Calculations on N on P's site next to a vacancy of P in zinc-blende GaP (space group F-43m) (charge 0, spin 1/2, about C1 symmetry, nucleus: Ga with 1 N at 2.03 Å and 3 P at 2.38 to 2.40 Å, 3.39 Å from the atom with the most spin) with PBEsol on HSE06 geometries (remark: this charge is never the stable one; the isotropic part lacks core polarization) yield a Fermi contact term for ⁶⁹Ga of 107 MHz and a ⁶⁹Ga anisotropic hyperfine parameter b (A∥ = a + 2b) of 4.69 MHz.
With r2SCAN, we obtain for an O vacancy with one H 2.3 Å away (charge 0; as H on metal; the missing O was bonded to 1 Ga and 2 Zn; the metals nearest to the vacant site are Ga at 1.7 Å, Zn at 1.8 Å, Zn at 2.2 Å, Zn at 2.6 Å and Ga at 3.2 Å) in amorphous In-Ga-Zn oxide (In:Ga:Zn = 1:3:6) (remark: not checked against measurements; a learned potential made the glass; this form is never the stable one in HSE06) a root-mean-square width of the entire electron spin resonance spectrum arising from indium, gallium and hydrogen hyperfine interactions of 92.2 mT, an rms width of the whole ESR spectrum from In, Ga and H hyperfine coupling with the dominant nucleus omitted of 12.2 mT and a spin participation ratio (as a fraction of a cell of about 150 atoms) of 0.043.
Calculations on Mg_Ga-H complex near the a-Al₂O₃/a-InGaZnO₄ interface (within non-crystalline InGaZnO₄, 2.3 Å from interface no. 1) with HSE06 (remark: one site in one model; a metastable level; includes a wider rearrangement of the stack; involves a charge at which the stack's own anions bond to each other; this method missed its lab check) yield an ε(+2/+1) − E_VBM, a-InGaZnO₄ of 1.92 eV.
With HSE06 ΔSCF on r2SCAN+rVV10 geometries, we obtain for a Si atom (in I3Si; bonded to 3 I, and to O of the surface) of reacted SiI4 (split into I3Si (on Hf and O) and I (on Hf)) on bare m-HfO₂(1̄11) surface (θ = 0.76 nm⁻²) (remark: not checked against measurements; other products may be lower) a XPS chemical shift of Si 2p3/2 vs. Si bonded to 4 I in SiI₄(g) of -0.67 eV.
Calculations on an In atom (bonded to 5 O and 1 H; to 6 O without the defect; 2.12 Å from the defect) at an O vacancy holding one H (charge +1; as H on metal; the missing O was bonded to 2 In and 2 Zn; nearest metals Zn at 1.9 Å, Zn at 1.9 Å, In at 2.1 Å, In at 2.5 Å and Zn at 3.7 Å) in In-Ga-Zn oxide (amorphous, 3:1:1 metal atomic ratio) with HSE06 on r2SCAN geometries (remark: such values missed their lab check, which had only other elements; a learned potential made the glass) yield a ¹¹⁵In nuclear quadrupole coupling constant (C_Q) of -214 MHz.
Calculations on the reaction Hf* + 4 F* + 4 H2(g) → Hf vacancy + HfH4(g) + 4 HF(g) at a top Hf atom (originally bonded to 6 F) on HfF₄ (amorphous) (1.39 nm² supercell) with ωB97M-V//r2SCAN+rVV10 (remark: r2SCAN+rVV10 missed its lab check on which materials etch; one site of one small amorphous model) yield an energy change of the overall reaction per etched atom of 12.07 eV.
Calculations on the point defect C_La in A-La₂O₃ (net spin moment: 1 μB for charge -4, 0 μB for charge -5) with HISS (remark: the same atoms are lower as another defect; an unsure charge correction; this method missed its lab check) yield a transition level (4−/5−) above Ev of 5.06 eV and a transition level (4−/5−) below Ec of 0.83 eV.
Calculations on vacancy-mediated migration of sodium in Ni₂Si (space group Pnma, orthorhombic) (at a Ni lattice site with a paired Ni vacancy, cell axes ordered b < a < c) with r2SCAN yield a Bader charge of Na in the lowest-energy configuration of 0.75 e, a magnetic moment of Na in the lowest-energy state of 0 μ_B, a defect relaxation volume in the ground state of 3.5 Å³, a closest Na-Si contact in the lowest-energy structure of 2.56 Å and a closest Na-Ni contact in the lowest-energy structure of 2.60 Å.
With r2SCAN, we obtain for vacancy-mediated migration of yttrium in NbN (space group P6̄m2, hexagonal) (substitutional on the Nb site, paired with V_Nb) (remark: not checked against measurements; activation energies built on it missed their lab check) an activation energy for migration within the (001) plane of 3.09 eV, an upper bound on the migration barrier for three-dimensional diffusion of 3.40 eV and an energy of the highest solute–vacancy exchange transition state above the lowest-energy solute–vacancy pair of 1.56 eV.
With r2SCAN on HSE06 geometries, we obtain for the (Va_Y–Va_O) defect complex in cubic Y₂O₃ (space group Ia3̄, cubic) (charge -2, spin 1/2, on the Y site with 6 O at a mean 2.28 Å, about C1 symmetry, nucleus: O with 4 Y at 2.22 to 2.34 Å, 4.29 Å from the atom with the most spin) a Voronoi atomic spin population ρ of 0.047 electrons.
With r2SCAN on HSE06 geometries, we obtain for interstitial Ru in 4H-SiC (space group P63mc) (4H polytype, charge -1, spin 1/2, about C1 symmetry) a net spin magnetization summed over all C sites of 0.50 electrons, a net spin magnetization summed over all Ru sites of 0.32 electrons and a net spin magnetization summed over all Si sites of 0.18 electrons.
Calculations on solid In(tBu)3 (molecular crystal, space group P21/c, 4 formula units per primitive cell) with rev-vdW-DF2 (remark: this method missed its lab check on differences between like compounds; melting and decomposition are ignored; this method overstates metal-organics' vapor pressures, on average over tenfold; a very soft mode may overstate the entropy and pressure; this functional's sublimation energies depend on the pseudopotentials) yield a decimal logarithm of the saturated vapour pressure in Pa at 0 °C of -0.3, a decimal logarithm of the saturated vapour pressure in Pa at 25 °C of 1.2, a decimal logarithm of the saturated vapour pressure in Pa at 50 °C of 2.4, a decimal logarithm of the saturated vapour pressure in Pa at 100 °C of 4.4 and an equilibrium sublimation temperature at p = 1 Torr of 317 K.
Calculations on an O atom (bonded to 4 Zn; 3.78 Å from the defect) at interstitial H (charge +1; as a hydroxyl; nearest metals Zn at 2.4 Å, Zn at 2.4 Å, Zn at 2.5 Å, Zn at 2.5 Å and Zn at 2.7 Å) in amorphous gallium zinc oxide with an atomic Ga:Zn ratio of 1:5 with LAK on r2SCAN geometries (remark: such values missed their lab check; a learned potential made the glass; the sign means little, as η is near 1) yield an oxygen-17 quadrupolar coupling C_Q of -2.17 MHz.
With r2SCAN with HSE06 band edges, we obtain for Gd on Si's site in HfSiO4 (space group I41/amd) (remark: this method missed its lab check) a lower limit of the stable charge states of -1 e.
Calculations on the SiH₄* + Cl* → SiH₃* + HCl* step on Si-terminated NiSi₂(111) bearing a Cl precoverage of 9.5 atoms per nm² (supercell area of 1.15 nm²) with r2SCAN+rVV10//rev-vdW-DF2 (remark: the same calculation in rev-vdW-DF2 missed its lab check on clean surfaces' barriers; the surface itself rearranges; the layer rearranges into a higher form than its reference, and a lower one may exist; the barrier may be too high, as the path starts above the reactants' lowest state) yield a reverse barrier referenced to the products adsorbed separately of 2.41 eV.
With DD-PBE0 on r2SCAN+rVV10 geometries, we obtain for rock-salt MgO:Hf with 2 Hf substituting for Mg and 2 Mg vacancies, 16 formula units (most stable configuration found, cell and ions fully relaxed, C2/m symmetry) (remark: not checked against measurements) a calculated bandgap of 7.29 eV.
With rev-vdW-DF2, we obtain for CH3CH(CH3)N adsorbed on Co/Si-terminated CoSi2(110) a minimum adsorbate–surface N–Si distance of 1.75 Å, an intra-adsorbate C–C bond length of 1.53 Å and a C–N bond length in the adsorbate of 1.47 Å.
With rev-vdW-DF2, we obtain for the band of the antisymmetric C-H stretch of CH3 bonded to Ga (4 modes per cell) at the reacting site before the step O-GaMe2* + H2O → O-GaMe(OH)* + CH4 (earlier: GaMe3 binds at O-H and loses Me as CH4) on InGaZnO₄ (amorphous, surface OH: 6.9 nm⁻²) (1.2 nm² surface cell) (remark: not checked against measurements; one small patch, and a learned potential made the glass) an out-of-plane IR intensity per cell of 14 km/mol.
Calculations on the band of the bend of OH bonded to two Al (mixed with the rock of CH3 bonded to Si; the lower in wavenumber of 2 such; 3 modes per cell) at the reacting site before the step O-SiMe3* + ZnEt2 → O-ZnEt* + SiMe3Et (earlier: SiMe3(NMe2) binds at O-H and loses NMe2 as HNMe2) on hydroxylated (0001) surface of α-Al₂O₃ at a bridging OH coverage of 15.3 nm⁻² (1.4 nm² surface cell) with rev-vdW-DF2 (remark: not checked against measurements) yield an out-of-plane IR intensity per cell of 31 km/mol.
Calculations on the loss of one O atom from adsorbed MoO₂I₂ to the Mo(321) surface, leaving MoOI₂* and O*, at a CH₃ precoverage of 7.2 per nm² (supercell area of 1.11 nm²) with rev-vdW-DF2 (remark: this method missed its lab check on clean surfaces' barriers; the layer rearranges into a higher form than its reference, and a lower one may exist; the saddle has no imaginary mode on a rigid slab; the search may have missed a lower arrangement of the layer) yield a barrier height from the adsorbed reactant to the transition state of 0.51 eV.
With PBEsol on HSE06 geometries, we obtain for the point defect P_Si in zircon (ZrSiO₄) (charge -2, spin 1/2, about C1 symmetry, nucleus: O with 1 Si at 1.67 Å and 2 Zr at 2.12 to 2.14 Å, 2.72 Å from the atom with the most spin) (remark: this charge is never the stable one) a Fermi contact hyperfine coupling a_iso of ¹⁷O of -15.1 MHz, an anisotropic ¹⁷O hyperfine coupling constant b (A∥ = a + 2b) of -1.53 MHz, an eQV_zz/h at the ¹⁷O nucleus of -2.16 MHz and a Voronoi atomic spin population ρ of 0.012 electrons.
With rev-vdW-DF2//r2SCAN+rVV10, we obtain for the reaction InCl(g) → InCl* (adsorption of a growth species) on bare (001) face of GaAs with the β-type centered (4×4) reconstruction (1.28 nm² supercell) (remark: not checked against measurements; a bond of the slab itself opens) an adsorption energy E(surface + adsorbate) − E(surface) − E(free adsorbate) of -0.54 eV.
With PBE0-D3(BJ)/SMD//B3LYP-D4, we obtain for Si–N bond cleavage by aqueous OH⁻ in the silicon nitride cluster model Si(OH)₃-NHSiH₃ (2 additional explicit water molecules, 1 M etchant, associative mechanism) (remark: this method missed its lab check; in ωB97M-V/SMD it lies below a neighboring minimum, so is no barrier from that side) a ΔG(TS3, Si–N cleavage + H transfer) vs. separated reactants at 25 °C of 27.3 kJ/mol.
Calculations on the H–H interstitial–interstitial complex in Al (space group Fm3̄m, cubic) (two H atoms 1.93 Å apart in a 108-site supercell, one surrounded by 4 Al atoms and one by 6, 3 host neighbors in common) with RPBE on rescaled r2SCAN geometries (remark: not checked against measurements) yield a pair binding energy (positive when binding is favorable) of -0.095 eV.